## α-cristobalite SiO2(101) with 4.9 NH2 per nm², band of the antisymmetric Si-N stretch of NH bonded to two Si (one mode per cell) at the reacting site after the step N-H* + SiMe3(NMe2) → N-SiMe3* + HNMe2, 1.6 nm² cell
r2SCAN+rVV10 results
remark: not checked against measurements; one of several forms of this termination; the product may have lower forms
infrared intensity I_⊥ (per cell, field perpendicular to the surface plane): 130 km/mol

## Si(001)-2×1 surface without adsorbates, band of the rock of NH2 bonded to Si (one mode per cell) at the reacting site after the step NH3(g) → NH2* + H* (at the two atoms of one dimer (bare Si and bare Si)), cell covering 2.4 square nanometres
rev-vdW-DF2 results
remark: not checked against measurements; the product may have lower forms
infrared intensity I_⊥ (per cell, field perpendicular to the surface plane): 0.0 km/mol